Simulation summary

Q: What does harmonic transition-state theory on optB88-vdW//rev-vdW-DF2 give for the reaction HCOOH* → HCO* + OH* on Mo(110) precovered with 10.7 CO per nm² (1.12 nm² cell) (remark: the same calculation in rev-vdW-DF2 missed its lab check on clean surfaces' barriers; the barrier may be too high, as the path starts above the reactants' lowest state; any barrier to entering the layer is left out)?
A: The log10 of the reactive sticking probability at 300 °C, assuming no blocking by the layer is -6.2.

Task: estimate the r2SCAN ΔSCF on r2SCAN+rVV10 geometries result for a Cl atom (bonded to Zr, and to Hf of the surface; one of 2 alike) of intact adsorbed ZrCl4 on HfO$_{2}$(001) (monoclinic, clean surface) (adsorbate coverage of 0.95 per nm²) (remark: not checked against measurements; the surface is metastable, as it has a lower form; partly dissociated, with a bond stretched by over 18%; a bond of the surface opens).
Answer: ΔBE(Cl 2p3/2) vs. Cl bonded to Zr in ZrCl$_{4}$(g) -1.87 eV, initial-state contribution to the chlorine 2p3/2 chemical shift from chlorine bonded to zirconium in ZrCl$_{4}$ vapour -0.74 eV and Cl 2p3/2 BE shift due to final-state effects, referenced to Cl bound to Zr in ZrCl$_{4}$ vapor -1.13 eV